Calculated properties

We ran HSE on the (100) surface plane of Ag1 Ba1 Ga1 Mg2 in I4mm (film 4.7 angstroms in thickness) (remark: doubtful: it includes the strain energy of another functional's geometry) and found that its γ_surf is 0.71 J/m2.

When the (10-10) surface plane of Cs1 Mo2 O8 V1 in P-3m1 (film 4.9 angstroms in thickness) is calculated with DFT-LDA (remark: doubtful: it includes the strain energy of another functional's geometry), the γ_surf is 1.53 J/m2.

We ran GGA-PBEsol on the (010) surface plane of Cu4 Pt7 in P-1 (film 9.2 angstroms in thickness) and found that its γ_surf is 2.16 J/m2.

We ran HSE on the (010) surface plane of N3 Nb1 Ti1 Zr1 in C2/c (film 4.7 angstroms in thickness) (remark: doubtful: it includes the strain energy of another functional's geometry) and found that its γ_surf is 2.58 J/m2.

We ran BEEF-vdW on the (100) surface of Ir2CoNi in I-4m2 (7.2 Å film) (remark: doubtful: it includes the strain energy of another functional's geometry) and found that its γ_surf is 2.61 J/m2.

When the (101) surface plane of As1 Ce1 O1 Ru1 in P4/nmm (film 7.2 angstroms in thickness) is calculated with r²SCAN (remark: doubtful: the cell isn't fully relaxed), the γ_surf is 1.50 J/m2.

When the (110) surface of ZrRuSb in F-43m (6.6 Å film) is calculated with HSE (remark: doubtful: it includes the strain energy of another functional's geometry), the γ_surf is 1.49 J/m2.

When the (010) surface plane of O5 Sc2 Sr2 in C2/m (film 8.2 angstroms in thickness) is calculated with r²SCAN, the γ_surf is 1.09 J/m2.